- BaInBO₃F₂ (P-62c, hexagonal), neutral B-site vacancy, 48-atom cell: PBEsol net magnetic moment of the simulation cell (spin only) 2.921 Bohr magnetons, maximum local spin moment 0.653 Bohr magnetons
- marcasite iron disulphide (Pnnm, orthorhombic), Cl-on-S substitution, 1 in 16: vdW-DF net magnetic moment of the simulation cell (spin only) 1 Bohr magnetons, maximum local spin moment 0.296 Bohr magnetons
- BiAl₃O₆ (R3, rhombohedral), Sn-on-Bi substitution, 1 in 4: PBE+D3(BJ) net magnetic moment of the simulation cell (spin only) 1 Bohr magnetons, maximum local spin moment 0.340 Bohr magnetons
- Cd₄Se₃Te (Cm, monoclinic), As-on-Se substitution (site 2 of 3), 1 in 12: PBEsol (remark: doubtful) net magnetic moment of the simulation cell (spin only) 0.488 Bohr magnetons, maximum local spin moment 0.080 Bohr magnetons
- Li₆ZnCl₈ (Fm-3m, cubic), neutral Zn antisite on the Li site, 30-atom cell: PBE (remark: doubtful) net magnetic moment of the simulation cell (spin only) 0.111 Bohr magnetons, maximum local spin moment 0.042 Bohr magnetons
- zinc-blende titanium monocarbide, N-on-C substitution, 25% N: SCAN (remark: doubtful) net magnetic moment of the simulation cell (spin only) 0.000 Bohr magnetons, maximum local spin moment 0.000 Bohr magnetons
- Zn₃SSeTe (P3m1, trigonal), Sb-on-Se substitution (site 1 of 2), 1 in 6: PBE (remark: doubtful) net magnetic moment of the simulation cell (spin only) 0.087 Bohr magnetons, maximum local spin moment 0.014 Bohr magnetons
- Ba₂HfZrO₆ (P4/mmm, tetragonal), K-on-Ba substitution, 12.5% K: revPBE (remark: doubtful: the moment doesn't fit the electron count, so bands are partly filled on this k-mesh) net magnetic moment of the simulation cell (spin only) 0.525 Bohr magnetons, maximum local spin moment 0.033 Bohr magnetons
- rhombohedral barium titanium oxide, N-on-O substitution, 16.7% N: PBE net magnetic moment of the simulation cell (spin only) 1 Bohr magnetons, maximum local spin moment 0.536 Bohr magnetons
- HfWO₅ (Pmm2, orthorhombic), N-on-O substitution (site 6 of 6), 10% N: PBE net magnetic moment of the simulation cell (spin only) 1.06 Bohr magnetons, maximum local spin moment 0.310 Bohr magnetons
- HfSn2S5Se (P3m1), neutral Hf interstitial, 36-atom cell: LDA net magnetic moment of the simulation cell (spin only) 0.000 Bohr magnetons, maximum local spin moment 0.000 Bohr magnetons
- ScCl₃ (scandium(III) chloride), Te-on-Cl substitution in a sheet, 1 in 24: r²SCAN+D3(BJ) net magnetic moment of the simulation cell (spin only) 1 Bohr magnetons, maximum local spin moment 0.506 Bohr magnetons